Relaxed structures from a DFT study of SF6 adsorbed on bare In0.5Ga0.5As(110)

They can include metastable forms and reference structures, such as a clean host or a free molecule. Learned potentials proposed many of the starting structures, and made any amorphous part.

A slab (As30F6Ga15In15S), relaxed in r2SCAN+rVV10 with the first 24 atoms held:
67
Lattice="10.1604 0 0 -0.0606 14.3474 0 0 0 30" pbc="T T F"
As 9.29 2.441 5
As 2.495 7.223 5.001
As 5.863 12.005 5.002
As 2.868 0.101 5.187
As 6.235 4.884 5.186
As 9.6 9.665 5.185
In 0.324 0.246 5.726
In 3.692 5.027 5.726
In 7.057 9.808 5.729
Ga 7.025 2.679 5.833
Ga 0.23 7.46 5.834
Ga 3.598 12.243 5.835
As 5.894 1.146 7.337
In 0.028 3.471 7.277
As 9.26 5.927 7.338
In 3.393 8.253 7.279
As 2.467 10.711 7.339
In 6.761 13.036 7.279
Ga 3.418 1.101 7.382
Ga 6.785 5.884 7.382
Ga -0.008 10.668 7.379
As 2.648 3.445 7.492
As 6.013 8.226 7.495
As 9.381 13.01 7.493
As 5.926 4.768 9.438
As 9.292 9.552 9.436
As 2.5 14.334 9.439
In 6.85 2.31 9.483
As 9.474 2.273 9.534
Ga 3.441 4.689 9.486
In 0.052 7.094 9.484
As 2.677 7.054 9.535
Ga 6.808 9.473 9.487
As 6.044 11.838 9.536
In 3.419 11.876 9.486
Ga 0.014 14.254 9.484
As 2.536 3.521 11.479
As 5.904 8.308 11.482
As 9.27 13.091 11.473
As 6.076 1.022 11.631
Ga 0.07 3.459 11.592
As 9.438 5.802 11.629
Ga 3.438 8.239 11.59
As 2.638 10.581 11.628
Ga 6.806 13.024 11.592
In 3.452 1.067 11.694
In 6.812 5.85 11.693
In 0.014 10.633 11.693
Ga 7.132 2.602 13.14
Ga 0.334 7.381 13.135
Ga 3.691 12.166 13.131
In 0.306 0.262 13.238
In 3.671 5.041 13.243
In 7.037 9.829 13.249
As 9.474 2.604 13.786
As 2.677 7.386 13.784
As 6.03 12.169 13.783
As 6.142 4.655 13.969
As 9.508 9.433 13.968
As 2.714 14.22 13.963
F 9.193 12.896 15.145
F 0.351 12.076 16.745
S 9.213 12.958 16.742
F 7.92 13.847 16.709
F -0.059 14.259 16.661
F 8.328 11.664 16.791
F 9.237 13.025 18.307

A slab (As30F6Ga15In15S), relaxed in r2SCAN+rVV10 with the first 24 atoms held:
67
Lattice="10.1604 0 0 -0.0606 14.3474 0 0 0 30" pbc="T T F"
As 9.29 2.441 5
As 2.495 7.223 5.001
As 5.863 12.005 5.002
As 2.868 0.101 5.187
As 6.235 4.884 5.186
As 9.6 9.665 5.185
In 0.324 0.246 5.726
In 3.692 5.027 5.726
In 7.057 9.808 5.729
Ga 7.025 2.679 5.833
Ga 0.23 7.46 5.834
Ga 3.598 12.243 5.835
As 5.894 1.146 7.337
In 0.028 3.471 7.277
As 9.26 5.927 7.338
In 3.393 8.253 7.279
As 2.467 10.711 7.339
In 6.761 13.036 7.279
Ga 3.418 1.101 7.382
Ga 6.785 5.884 7.382
Ga -0.008 10.668 7.379
As 2.648 3.445 7.492
As 6.013 8.226 7.495
As 9.381 13.01 7.493
As 5.926 4.768 9.438
As 9.295 9.552 9.436
As 2.5 14.332 9.438
In 6.848 2.311 9.483
As 9.473 2.271 9.534
Ga 3.441 4.69 9.485
In 0.052 7.093 9.484
As 2.678 7.055 9.537
Ga 6.809 9.471 9.484
As 6.048 11.837 9.536
In 3.423 11.875 9.485
Ga 0.015 14.253 9.486
As 2.539 3.524 11.48
As 5.906 8.307 11.474
As 9.271 13.085 11.479
As 6.073 1.018 11.628
Ga 0.073 3.456 11.589
As 9.434 5.798 11.627
Ga 3.441 8.241 11.592
As 2.651 10.585 11.632
Ga 6.805 13.022 11.594
In 3.447 1.067 11.693
In 6.809 5.85 11.694
In 0.027 10.63 11.692
Ga 7.13 2.597 13.134
Ga 0.327 7.382 13.13
Ga 3.706 12.166 13.141
In 0.307 0.258 13.243
In 3.672 5.044 13.249
In 7.041 9.825 13.238
As 9.473 2.602 13.783
As 2.666 7.385 13.783
As 6.049 12.167 13.787
As 6.143 4.648 13.968
As 9.511 9.436 13.962
As 2.717 14.219 13.969
F 5.845 8.101 15.142
F 7.164 7.274 16.738
S 5.87 8.162 16.739
F 4.581 9.057 16.71
F 6.765 9.458 16.655
F 4.979 6.872 16.79
F 5.899 8.228 18.304

A slab (As30F6Ga15In15S), relaxed in r2SCAN+rVV10 with the first 24 atoms held:
67
Lattice="10.1604 0 0 -0.0606 14.3474 0 0 0 30" pbc="T T F"
As 9.29 2.441 5
As 2.495 7.223 5.001
As 5.863 12.005 5.002
As 2.868 0.101 5.187
As 6.235 4.884 5.186
As 9.6 9.665 5.185
In 0.324 0.246 5.726
In 3.692 5.027 5.726
In 7.057 9.808 5.729
Ga 7.025 2.679 5.833
Ga 0.23 7.46 5.834
Ga 3.598 12.243 5.835
As 5.894 1.146 7.337
In 0.028 3.471 7.277
As 9.26 5.927 7.338
In 3.393 8.253 7.279
As 2.467 10.711 7.339
In 6.761 13.036 7.279
Ga 3.418 1.101 7.382
Ga 6.785 5.884 7.382
Ga -0.008 10.668 7.379
As 2.648 3.445 7.492
As 6.013 8.226 7.495
As 9.381 13.01 7.493
As 5.927 4.766 9.435
As 9.294 9.55 9.435
As 2.5 14.334 9.44
In 6.848 2.308 9.482
As 9.473 2.273 9.535
Ga 3.443 4.689 9.485
In 0.052 7.091 9.485
As 2.677 7.054 9.534
Ga 6.809 9.475 9.484
As 6.045 11.839 9.535
In 3.42 11.876 9.486
Ga 0.015 14.255 9.487
As 2.54 3.521 11.479
As 5.903 8.303 11.471
As 9.27 13.087 11.48
As 6.075 1.021 11.627
Ga 0.075 3.455 11.593
As 9.439 5.799 11.631
Ga 3.438 8.239 11.589
As 2.644 10.584 11.633
Ga 6.806 13.023 11.593
In 3.45 1.065 11.697
In 6.812 5.849 11.688
In 0.018 10.63 11.692
Ga 7.131 2.603 13.138
Ga 0.337 7.381 13.137
Ga 3.702 12.164 13.141
In 0.301 0.257 13.249
In 3.674 5.042 13.244
In 7.04 9.814 13.238
As 9.476 2.604 13.787
As 2.68 7.386 13.784
As 6.048 12.155 13.782
As 6.145 4.661 13.963
As 9.508 9.433 13.967
As 2.713 14.217 13.972
F 6.092 1.035 15.219
F 7.492 0.182 16.731
F 7.076 2.365 16.714
S 6.192 1.066 16.806
F 4.896 1.954 16.86
F 5.251 14.117 16.878
F 6.293 1.099 18.372

A slab (As30F6Ga15In15S), relaxed in r2SCAN+rVV10 with the first 24 atoms held:
67
Lattice="10.1604 0 0 -0.0606 14.3474 0 0 0 30" pbc="T T F"
As 9.29 2.441 5
As 2.495 7.223 5.001
As 5.863 12.005 5.002
As 2.868 0.101 5.187
As 6.235 4.884 5.186
As 9.6 9.665 5.185
In 0.324 0.246 5.726
In 3.692 5.027 5.726
In 7.057 9.808 5.729
Ga 7.025 2.679 5.833
Ga 0.23 7.46 5.834
Ga 3.598 12.243 5.835
As 5.894 1.146 7.337
In 0.028 3.471 7.277
As 9.26 5.927 7.338
In 3.393 8.253 7.279
As 2.467 10.711 7.339
In 6.761 13.036 7.279
Ga 3.418 1.101 7.382
Ga 6.785 5.884 7.382
Ga -0.008 10.668 7.379
As 2.648 3.445 7.492
As 6.013 8.226 7.495
As 9.381 13.01 7.493
As 5.908 4.758 9.422
As 2.511 14.3 9.413
As 9.474 2.25 9.523
In 6.846 2.303 9.485
Ga 3.439 4.7 9.463
In 0.037 7.126 9.463
As 2.665 7.059 9.549
Ga 6.812 9.479 9.503
As 9.299 9.575 9.454
In 3.429 11.84 9.517
As 6.054 11.841 9.535
Ga 0.035 14.225 9.497
As 2.518 3.448 11.391
As 9.342 5.748 11.538
Ga 3.518 8.393 11.481
As 5.96 8.373 11.545
As 9.297 13.075 11.49
As 6.073 1.011 11.614
Ga 0.049 3.414 11.59
Ga 6.828 13.005 11.602
In 3.436 0.973 11.688
In 6.72 5.87 11.669
In 0.059 10.613 11.729
As 2.687 10.671 11.725
Ga 7.156 2.551 13.127
Ga -0.019 7.383 13.085
In 3.794 4.679 13.236
In 0.344 0.227 13.274
As 2.438 6.991 13.284
In 6.946 9.815 13.526
Ga 3.724 12.078 13.532
As 9.488 2.584 13.786
As 6.153 12.27 13.79
As 6.222 4.632 14.008
As 9.516 9.451 14.026
As 2.742 14.293 14.007
F 2.762 7.735 14.883
F 3.271 11.102 15.055
F 5.948 8.884 15.159
S 4.197 9.377 16.197
F 5.069 10.469 16.862
F 4.675 8.204 17.118
F 2.953 9.655 17.125

A slab (As30F6Ga15In15S), relaxed in r2SCAN+rVV10 with the first 24 atoms held:
67
Lattice="10.1604 0 0 -0.0606 14.3474 0 0 0 30" pbc="T T F"
As 9.29 2.441 5
As 2.495 7.223 5.001
As 5.863 12.005 5.002
As 2.868 0.101 5.187
As 6.235 4.884 5.186
As 9.6 9.665 5.185
In 0.324 0.246 5.726
In 3.692 5.027 5.726
In 7.057 9.808 5.729
Ga 7.025 2.679 5.833
Ga 0.23 7.46 5.834
Ga 3.598 12.243 5.835
As 5.894 1.146 7.337
In 0.028 3.471 7.277
As 9.26 5.927 7.338
In 3.393 8.253 7.279
As 2.467 10.711 7.339
In 6.761 13.036 7.279
Ga 3.418 1.101 7.382
Ga 6.785 5.884 7.382
Ga -0.008 10.668 7.379
As 2.648 3.445 7.492
As 6.013 8.226 7.495
As 9.381 13.01 7.493
As 5.917 4.757 9.434
As 9.306 9.555 9.436
As 2.496 14.33 9.427
In 6.852 2.303 9.488
As 9.476 2.271 9.54
Ga 3.445 4.67 9.496
As 2.662 7.035 9.511
In 0.031 7.092 9.493
Ga 6.829 9.474 9.484
As 6.047 11.835 9.539
In 3.421 11.881 9.483
Ga 0.011 14.251 9.489
Ga 3.528 8.351 11.416
As 2.523 3.515 11.476
As 5.963 8.298 11.488
As 9.281 13.067 11.477
As 6.069 1.024 11.637
Ga 0.05 3.453 11.614
As 9.401 5.789 11.597
As 2.632 10.617 11.644
Ga 6.816 13.031 11.589
In 3.435 1.056 11.68
In 6.778 5.79 11.709
In -0.007 10.59 11.725
Ga 3.716 12.189 13.145
In 0.308 0.247 13.24
Ga 7.154 2.57 13.167
As 2.533 7.11 13.273
In 7.034 9.842 13.286
Ga 0.015 7.208 13.422
In 3.684 4.698 13.472
As 9.489 2.583 13.812
As 6.053 12.191 13.789
As 6.206 4.63 14.026
As 9.493 9.462 14.021
As 2.718 14.231 13.971
F 3.035 7.991 14.754
F 10.009 6.156 14.958
F 2.51 4.223 15.212
S 1.565 5.66 16.33
F 0.629 4.493 16.676
F 0.839 6.662 17.316
F 2.658 5.317 17.399

A slab (As30F6Ga15In15S), relaxed in r2SCAN+rVV10 with the first 24 atoms held:
67
Lattice="10.1604 0 0 -0.0606 14.3474 0 0 0 30" pbc="T T F"
As 9.29 2.441 5
As 2.495 7.223 5.001
As 5.863 12.005 5.002
As 2.868 0.101 5.187
As 6.235 4.884 5.186
As 9.6 9.665 5.185
In 0.324 0.246 5.726
In 3.692 5.027 5.726
In 7.057 9.808 5.729
Ga 7.025 2.679 5.833
Ga 0.23 7.46 5.834
Ga 3.598 12.243 5.835
As 5.894 1.146 7.337
In 0.028 3.471 7.277
As 9.26 5.927 7.338
In 3.393 8.253 7.279
As 2.467 10.711 7.339
In 6.761 13.036 7.279
Ga 3.418 1.101 7.382
Ga 6.785 5.884 7.382
Ga -0.008 10.668 7.379
As 2.648 3.445 7.492
As 6.013 8.226 7.495
As 9.381 13.01 7.493
As 9.271 9.546 9.349
As 9.466 2.072 9.388
As 2.516 14.31 9.448
In 6.855 2.328 9.47
Ga 3.511 4.701 9.485
As 6.022 4.82 9.503
As 2.622 7.027 9.545
Ga 6.806 9.494 9.46
In 3.397 11.84 9.515
As 6.021 11.844 9.534
Ga 0.046 14.136 9.478
In -0.005 7.056 9.605
F 9.613 4.858 10.605
Ga 0.171 3.278 11.29
As 5.783 8.321 11.385
As 2.589 3.6 11.471
As 9.231 13.076 11.495
As 6.05 1.037 11.61
Ga 3.348 8.199 11.604
In 10.1 10.616 11.595
Ga 6.765 13.041 11.577
In 3.424 1.121 11.681
As 2.565 10.563 11.661
In 6.806 5.928 11.845
As 9.241 7.014 12.154
Ga 7.094 2.636 13.086
Ga 3.614 12.192 13.12
In 0.336 0.27 13.184
In 6.753 9.875 13.178
As 9.486 2.66 13.512
In 3.641 4.867 13.525
As 9.219 9.069 13.55
As 5.959 12.239 13.787
Ga 0.746 6.931 13.854
As 3.056 7.41 13.904
As 6.188 4.62 14.046
As 2.707 14.265 13.973
F 2.616 3.803 15.049
F 0.126 6.167 15.379
S 0.671 3.894 15.868
F 0.984 2.418 16.285
F 9.428 3.896 16.593
F 1.39 4.509 17.125
